Compound & System & Method & Remark & ²H quadrupole coupling constant C_Q [MHz] & Asymmetry parameter of the nuclear quadrupole interaction \\
\hline
amorphous gallium zinc oxide with an atomic Ga:Zn ratio of 5:1 & H atom (neighbours Ga at 1.63 Å (which has 4 O), Ga at 1.65 Å (4 O); nearest O at 2.38 and 2.38 Å) at interstitial H (charge -1; as H on metal; nearest metals Ga at 1.6 Å, Ga at 1.6 Å, Ga at 2.9 Å, Ga at 3.0 Å and Ga at 3.3 Å) & LAK on r²SCAN geometries & such values missed their lab check, which had only other elements; a learned potential made the glass; usually not the lowest form at this charge & 0.129 & 0.03 \\
amorphous In-Ga-Zn oxide (In:Ga:Zn = 1:1:4) & H atom (neighbours Zn at 1.63 Å (which has 3 O), Ga at 1.74 Å (4 O); nearest O at 2.32 and 2.47 Å) at an O vacancy holding one H (charge -1; as H on metal; the missing O was bonded to 2 Ga and 2 Zn; nearest metals Zn at 1.3 Å, Ga at 1.9 Å, Ga at 2.4 Å, Zn at 2.5 Å and Zn at 2.9 Å) & LAK on r²SCAN geometries & such values missed their lab check, which had only other elements; a learned potential made the glass; metals trap two of the electrons, and in HSE06 such forms are almost never as stable as charge +1 & 0.065 & 0.33 \\
amorphous In-Zn oxide (In:Zn = 2:1) & H atom (neighbours In at 1.74 Å (which has 3 O), In at 2.30 Å (4 O); nearest O at 2.74 and 2.82 Å) at an O vacancy holding one H (charge -1; as H on metal; the missing O was bonded to 3 In; nearest metals In at 1.8 Å, In at 2.1 Å, In at 2.7 Å, In at 3.5 Å and In at 3.6 Å) & HSE06 on r²SCAN geometries & such values missed their lab check, which had only other elements; a learned potential made the glass; it may ionize in a larger cell; metals trap two of the electrons, and in HSE06 such forms are almost never as stable as charge +1 & 0.067 & 0.08 \\
amorphous In-Ga-Zn oxide (In:Ga:Zn = 4:1:1) & H atom (neighbours Ga at 1.55 Å (which has 4 O); nearest O at 2.47 and 2.57 Å) at interstitial H (charge -1; as H on metal; nearest metals Ga at 1.6 Å, In at 2.8 Å, In at 3.1 Å, In at 3.3 Å and Ga at 3.3 Å) & HSE06 on r²SCAN geometries & such values missed their lab check, which had only other elements; a learned potential made the glass; usually not the lowest form at this charge & 0.080 & 0.03 \\
amorphous gallium zinc oxide with an atomic Ga:Zn ratio of 1:1 & H atom (neighbours Ga at 1.66 Å (which has 3 O), Zn at 1.73 Å (3 O); nearest O at 2.83 and 2.86 Å) at an O vacancy holding two H (charge +2; as one H on metal and a hydroxyl; the missing O was bonded to 2 Ga and 1 Zn; nearest metals Zn at 1.7 Å, Ga at 1.8 Å, Ga at 3.0 Å, Ga at 3.1 Å and Ga at 3.6 Å) & LAK on r²SCAN geometries & such values missed their lab check, which had only other elements; a learned potential made the glass; includes a lasting rearrangement of the glass & 0.068 & 0.42 \\
amorphous gallium zinc oxide with an atomic Ga:Zn ratio of 1:2 & H atom (neighbours Zn at 1.53 Å (which has 3 O); nearest O at 2.81 and 2.86 Å) at an O vacancy holding two H (charge 0; as two H on metals; the missing O was bonded to 1 Ga and 3 Zn; nearest metals Ga at 1.8 Å, Zn at 2.1 Å, Zn at 2.2 Å, Zn at 3.1 Å and Zn at 3.2 Å) & r2SCAN & such values missed their lab check, which had only other elements; a learned potential made the glass; includes a lasting rearrangement of the glass & 0.071 & 0.04 \\
amorphous indium zinc oxide with an atomic In:Zn ratio of 1:5 & H atom (neighbours Zn at 1.66 Å (which has 3 O), Zn at 1.68 Å (3 O); nearest O at 2.60 and 2.76 Å) at interstitial H (charge -1; as H on metal; nearest metals Zn at 1.7 Å, Zn at 1.7 Å, Zn at 2.9 Å, Zn at 3.1 Å and Zn at 3.2 Å) & HSE06 on r²SCAN geometries & such values missed their lab check, which had only other elements; a learned potential made the glass; usually not the lowest form at this charge & 0.059 & 0.56 \\
amorphous InGaZnO4 of low density (4.75 g/cm³) & H atom (neighbours Zn at 1.88 Å (which has 4 O), In at 1.89 Å (4 O); nearest O at 2.73 and 3.15 Å) at two interstitial H from a split H2 (charge 0; as one H on metal and a hydroxyl; the metals nearest to either H are Zn at 1.9 Å, In at 1.9 Å, Ga at 2.4 Å, In at 2.5 Å and Zn at 3.2 Å) & HSE06 on r²SCAN geometries & such values missed their lab check, which had only other elements; a learned potential made the glass & 0.050 & 0.21 \\
amorphous In-Ga-Zn oxide (In:Ga:Zn = 1:3:6) & H atom (neighbours Ga at 1.70 Å (which has 3 O), Zn at 1.72 Å (3 O); nearest O at 2.73 and 2.73 Å) at an O vacancy holding one H (charge +1; as H on metal; the missing O was bonded to 1 Ga and 2 Zn; nearest metals Zn at 1.8 Å, Ga at 1.8 Å, Ga at 2.8 Å, Zn at 2.9 Å and Zn at 3.4 Å) & r2SCAN & such values missed their lab check, which had only other elements; a learned potential made the glass & 0.082 & 0.08 \\
amorphous In-Ga-Zn oxide (In:Ga:Zn = 2:1:2) & H atom (neighbours Zn at 1.64 Å (which has 3 O), In at 2.10 Å (4 O), In at 2.28 Å (5 O); nearest O at 2.71 and 2.74 Å) at an O vacancy holding two H (charge 0; as two H on metals; the missing O was bonded to 3 In and 1 Zn; nearest metals In at 2.0 Å, Zn at 2.1 Å, In at 2.2 Å, In at 2.3 Å and Zn at 3.6 Å) & LAK on r²SCAN geometries & such values missed their lab check, which had only other elements; a learned potential made the glass & 0.061 & 0.33 \\
amorphous Ga-Zn oxide (Ga:Zn = 2:1) & H atom (of a hydroxyl; nearest O at 0.971 and 2.10 Å; its O has Ga at 1.93 Å (which has 5 O), Zn at 2.18 Å (5 O), Zn at 2.24 Å (5 O)) at interstitial H (charge +1; as a hydroxyl; nearest metals Ga at 2.3 Å, Zn at 2.6 Å, Zn at 2.6 Å, Ga at 3.0 Å and Zn at 3.3 Å) & LAK on r²SCAN geometries & such values missed their lab check, which had only other elements; a learned potential made the glass & 0.285 & 0.04 \\
amorphous In-Ga-Zn-O (In:Ga:Zn = 5:1:3) & H atom (neighbours In at 1.95 Å (which has 5 O), In at 2.05 Å (5 O), In at 2.19 Å (5 O); nearest O at 2.69 and 2.87 Å) at an O vacancy holding one H (charge +1; as H on metal; the missing O was bonded to 4 In; nearest metals In at 2.0 Å, In at 2.0 Å, In at 2.3 Å, In at 3.6 Å and In at 3.6 Å) & r2SCAN & such values missed their lab check, which had only other elements; a learned potential made the glass; the sign means little, as η is near 1 & -0.032 & 0.99 \\
amorphous In-Ga-Zn-O (In:Ga:Zn = 1:4:1) & H atom (neighbours Ga at 1.63 Å (which has 3 O), Ga at 1.82 Å (4 O); nearest O at 2.50 and 2.65 Å) at an O vacancy holding two H (charge +2; as one H on metal and a hydroxyl; the missing O was bonded to 3 Ga and 1 Zn; nearest metals Ga at 1.8 Å, Ga at 2.0 Å, Ga at 2.4 Å, Zn at 2.7 Å and Ga at 3.5 Å) & LAK on r²SCAN geometries & such values missed their lab check, which had only other elements; a learned potential made the glass & 0.086 & 0.21 \\
amorphous In-Ga-Zn-O (In:Ga:Zn = 2:1:3) & H atom (neighbours Zn at 1.65 Å (which has 4 O), Zn at 1.68 Å (3 O); nearest O at 2.50 and 2.60 Å) at an O vacancy holding one H (charge -1; as H on metal; the missing O was bonded to 1 In and 3 Zn; nearest metals In at 1.6 Å, Zn at 2.0 Å, Zn at 2.0 Å, Zn at 2.2 Å and Zn at 3.1 Å) & LAK on r²SCAN geometries & such values missed their lab check, which had only other elements; a learned potential made the glass; it may ionize in a larger cell; metals trap two of the electrons, and in HSE06 such forms are almost never as stable as charge +1; the sign means little, as η is near 1 & 0.046 & 0.97 \\
non-crystalline Ga₂O₃ & H atom (of a hydroxyl; nearest O at 0.988 and 1.63 Å; its O has Ga at 1.96 Å (which has 5 O), Ga at 1.99 Å (5 O)) at interstitial H (charge -1; as a hydroxyl; nearest metals Ga at 2.4 Å, Ga at 2.6 Å, Ga at 2.6 Å, Ga at 2.7 Å and Ga at 2.8 Å) & LAK on r²SCAN geometries & such values missed their lab check, which had only other elements; a learned potential made the glass; metals trap two of the electrons; includes a lasting rearrangement of the glass & 0.215 & 0.04 \\
amorphous indium zinc oxide with an atomic In:Zn ratio of 1:2 & H atom (neighbours In at 1.83 Å (which has 4 O), Zn at 1.87 Å (4 O), Zn at 2.09 Å (4 O); nearest O at 2.30 and 2.55 Å) at interstitial H (charge -1; as H on metal; nearest metals In at 1.8 Å, Zn at 1.9 Å, Zn at 2.1 Å, In at 2.9 Å and In at 2.9 Å) & HSE06 on r²SCAN geometries & such values missed their lab check, which had only other elements; a learned potential made the glass; usually not the lowest form at this charge & 0.045 & 0.53 \\
amorphous gallium zinc oxide with an atomic Ga:Zn ratio of 1:5 & H atom (of a hydroxyl; nearest O at 0.969 and 2.77 Å; its O has Ga at 1.93 Å (which has 4 O), Zn at 2.07 Å (4 O), Zn at 2.31 Å (5 O)) at interstitial H (charge +1; as a hydroxyl; nearest metals Ga at 2.5 Å, Zn at 2.6 Å, Zn at 2.9 Å, Zn at 2.9 Å and Zn at 3.0 Å) & HSE06 on r²SCAN geometries & such values missed their lab check, which had only other elements; a learned potential made the glass & 0.295 & 0.04 \\
amorphous In-Ga-Zn-O (In:Ga:Zn = 2:3:1) & H atom (of a hydroxyl; nearest O at 0.977 and 1.74 Å; its O has Ga at 1.93 Å (which has 5 O), In at 2.14 Å (6 O)) at interstitial H (charge -1; as a hydroxyl; nearest metals In at 2.6 Å, Ga at 2.6 Å, In at 2.7 Å, Ga at 2.8 Å and In at 2.8 Å) & HSE06 on r²SCAN geometries & such values missed their lab check, which had only other elements; a learned potential made the glass; metals trap two of the electrons, and in HSE06 such forms are almost never as stable as charge +1; includes a lasting rearrangement of the glass & 0.246 & 0.04 \\
amorphous In-Ga-Zn-O (In:Ga:Zn = 1:1:2) & H atom (of a hydroxyl; nearest O at 1.006 and 1.57 Å; its O has Ga at 1.87 Å (which has 4 O), In at 2.16 Å (5 O)) at interstitial H (charge +1; as a hydroxyl; nearest metals Ga at 2.5 Å, Zn at 2.6 Å, Ga at 2.7 Å, In at 2.7 Å and In at 2.8 Å) & HSE06 on r²SCAN geometries & such values missed their lab check, which had only other elements; a learned potential made the glass; includes a lasting rearrangement of the glass & 0.172 & 0.09 \\
amorphous indium gallium oxide with an atomic In:Ga ratio of 1:2 & H atom (of a hydroxyl; nearest O at 0.995 and 1.69 Å; its O has Ga at 1.97 Å (which has 4 O), In at 2.21 Å (6 O), In at 2.42 Å (6 O)) at interstitial H (charge +1; as a hydroxyl; nearest metals Ga at 2.3 Å, In at 2.6 Å, In at 2.6 Å, Ga at 2.7 Å and Ga at 2.7 Å) & r2SCAN & such values missed their lab check, which had only other elements; a learned potential made the glass & 0.201 & 0.04 \\